DFT results

- tetragonal Na₃PSe₄ (P4̄2₁c): PBE calculated widest gap near the Fermi level 1.137 eV, calculated gap between filled and empty levels 1.137 eV
- rhombohedral ScZnAlO₄ (R3m): SevenNet-0 (machine-learned potential) bulk modulus 166 GPa
- tetragonal CsMn₂P₂ (I4/mmm), neutral Mn vacancy (VMn), supercell size: 25 atoms, reference: pure elements: r2SCAN (remark: doubtful: it includes the strain energy of another functional's geometry) formation energy 1.34 eV
- orthorhombic Mn₂CoIrSi₂ (Pmc2₁): LDA density 9.652 g/cm³, mean distance to the nearest neighbour 2.300 Å, lattice constant a 3.665 Å, lattice constant b 6.927 Å, lattice constant c 5.654 Å, mean distance from Co to its 4 nearest neighbours 2.240 Å
- monoclinic TiPdSi₂ (P2₁/m): MS2 (remark: doubtful: it includes the strain energy of another functional's geometry) formation energy -0.39 eV per atom
- beta-Si3N4 (P63/m), (0001) surface, 7.3 Å film: HSE06 electron affinity 3.36 eV; vs experimental value: Si3N4 (amorphous): electron affinity 2 eV
- hexagonal NbFe₆Ge₆(101̄1) slab (P6/mmm), 3.8 Å thick film: PBE density of states within about 0.2 eV of the Fermi level 0.858 states/eV per atom, spin polarisation near the Fermi level -9.85 %, largest spin moment on one atom 2.402 μB
- GeSi2N4 (Imma), neutral Si vacancy (6-fold site), 28-atom cell, from the pure elements: PBE (remark: doubtful: it includes the strain energy of another functional's geometry) formation energy 8.57 eV
- hexagonal CsRbNi₂Cl₆ (P6̄m2), neutral Cl vacancy (VCl) (site 1 of 2), supercell size: 30 atoms, reference: pure elements: r2SCAN formation energy 2.70 eV
- orthorhombic W₃Si₄Ge₂ (Fmm2): SevenNet-l3i5 (machine-learned potential) transverse speed of sound in a polycrystal 3.026 km/s, elastic Debye temperature 415.5 K
- Pd3Ni4 (R-3m): SevenNet-l3i5 (machine-learned potential) formation energy 0.07 eV per atom
- cubic LiRuIn₂ (Fm3̄m), Pb at the In position (PbIn), substituted fraction x = 1/16: PBE density of states within about 0.4 eV of the Fermi level 0.516 states/eV per atom
- Mg2Zn2SiGeS8 (C2/m): HSE06+D3(BJ) calculated band gap 0.87 eV
- orthorhombic SnGeSSe (Pmc2₁), isolated sheet, 1L: PBE hole mass (harmonic mean over directions) 0.348 m_e
- monoclinic Pt₂Ni₂SiGe₃ (Pm), neutral Pt vacancy (VPt) (next to 4 Ge, 4 Ni and 2 Si), supercell size: 32 atoms, reference: pure elements: PBEsol formation energy 1.66 eV
- CuNiS2 (P3m1), Mn substituting for Ni (site 3 of 3), 1 in 9: PBEsol substitution energy -0.23 eV
- monoclinic Ge₄Si₃ (Cm), Sn at the Ge position (SnGe) (site 4 of 8), substituted fraction x = 1/24: PBE substitution energy 0.34 eV
- Mo3CrN4 (P-6m2): PBE (remark: doubtful) density of states within about 0.2 eV of the Fermi level 0.543 states/eV per atom, shear modulus (Hill average) 209.3 GPa, Young's modulus (Hill average) 522.4 GPa, elastic constant C11 593.4 GPa, elastic constant C12 194.4 GPa, elastic constant C13 197.2 GPa
- monoclinic ordered Zr₀.₅Ti₀.₅O₂(001) slab (P2/c), 7.6 Å thick film: LDA electron affinity 3.81 eV
- tetragonal CoNi₂Al₃(110) slab (P4/mmm), 6.0 Å thick film: LDA density of states within about 0.2 eV of the Fermi level 0.623 states/eV per atom
- monoclinic ordered MoS₀.₅Se₁.₅ (P2/m), isolated sheet, 3 layers thick: PBE+D3(BJ) cleavage energy 0.57 J/m²
- monoclinic HfZrTi₂O₈ (P2): HSE06 calculated band gap 4.39 eV
- cubic Mg₄Cu₃AuSn₄ (P4̄3m): PET-MAD-S 1.6 (machine-learned potential) transverse speed of sound in a polycrystal 2.471 km/s, elastic Debye temperature 299.4 K
- trigonal PbGeCSi(112̄0) slab (P3m1), 3.8 Å thick film: LDA surface energy 0.90 J/m²
- cubic NaPd₃O₄ (Pm3̄n), Hf at the Na position (HfNa), substituted fraction x = 1/4: PBE substitution energy -5.98 eV
- monoclinic ordered TiSi₀.₇₅Ge₀.₂₅ (P2/m), neutral Ti vacancy (VTi) (site 2 of 2), supercell size: 32 atoms: LDA density of states within about 0.4 eV of the Fermi level 0.633 states/eV per atom
- MgZnGeS4 (Imma): PBEsol volume 19.3 Å³ per atom
- tetragonal Bi₂O₂Se(101) slab (I4/mmm), 3.7 Å thick film: HSE06@PBE calculated smallest direct gap 2.805 eV
- Ta2NbVTeSe7, sheet: PBEsol mean distance to the nearest neighbour 2.552 Å, height between the outermost atoms 3.531 Å, lattice constant a 6.858 Å, lattice constant b 11.90 Å, mean distance from Nb to its 6 nearest neighbours 2.581 Å, mean distance from V to its 6 nearest neighbours 2.544 Å
- tetragonal MnSi₂(101) slab (I4/mcm), 5.4 Å thick film: PBE (remark: doubtful) density of states within about 0.2 eV of the Fermi level 0.896 states/eV per atom
- In2GaAsSb2 (Imm2): RPBE volume 33.5 Å³ per atom
- monoclinic FeNiI₄ (P2₁/m), isolated sheet, 1L: rVV10 work function 5.29 eV